Simulation summary

At the WC level, rhombohedral TiNi2Si3 (R3m, #160) (P = 4.5 GPa) shows a DOS within ~0.2 eV of EF of 0.258 states/eV per atom.
According to PET-MAD-S 1.6 (machine-learned potential), tetragonal In3BiTe4 (I4/mmm, #139) has a minimum optical phonon frequency ω_min at the Γ point (imaginary modes negative) of 32.84 cm-1.
At the TM level, hexagonal FeCoAs (P-62m, #189) shows a formation energy of -0.22 eV atom⁻¹.
According to GAM, orthorhombic Zr6FeGa5 (Immm, #71) has a magnetic moment of 0.18 μ_B/atom.
At the SOGGA level, orthorhombic Mn3PtPdNi7 (Pmmm, #47) shows an atomic volume of 11.6 Å³ per atom.
According to HSE06+D3(BJ), trigonal ZrP2O6F2 (P-3m1, #164) has a calculated smallest direct gap of 6.103 eV.
According to TASK, rhombohedral In2Al3NP4 (R3m, #160) has a conduction-band effective mass of 0.21 m_e.
According to MACE-MPA-0 (machine-learned potential), HfMnSb (P4/nmm) (remark: without LO-TO splitting) has a highest-frequency Γ mode without LO–TO splitting of 211 cm-1.
At the SevenNet-l3i5 (machine-learned potential) level, cubic CrGa12 (Im-3, #204) shows an aggregate compressional wave velocity VP of 3.284 km s⁻¹, a transverse acoustic velocity vT in polycrystalline form of 1.212 km s⁻¹ and a θD from the mean sound velocity of 157.6 K.
According to r²SCAN, orthorhombic ZrRu6Si5 (Cmmm, #65) has a DOS within ~0.4 eV of EF of 0.272 states/eV per atom.
At the PBEsol level, tetragonal Ag2FeCuP2O8 (P-4, #81) (cell parameters taken from Ag2FeCuAs2O8) shows an average distance from each atom to its closest neighbor of 1.749 Å and a mean distance d_avg of the 4 nearest atoms from the P site of 1.562 Å.
At the r2SCAN+rVV10 level, Sn3S2Se2Te2 (P3m1) (on the lattice of Pt3S2Se2Te2) shows a DOS within ~0.2 eV of EF of 0.235 states/eV per atom.
At the M06-SX level, monoclinic ordered CsCuCdSe1.5S0.5 (Cm, #8) (under uniaxial strain of +2.25% in the [100] direction) shows a calculated smallest direct gap of 3.402 eV.
At the PBEsol level, trigonal AgCoRhF6 (P312, #149) shows an atomic volume of 13.9 Å³ per atom.
According to HSE06, trigonal ordered PbHgS0.5Te1.5 (P3m1, #156) has a formation energy of -0.23 eV atom⁻¹.
At the LDA level, tetragonal FeIr4In3 (P4/mmm, #123) ((001)-plane biaxial strain: +1.2%) shows a magnetic moment of 0.51 μ_B/atom.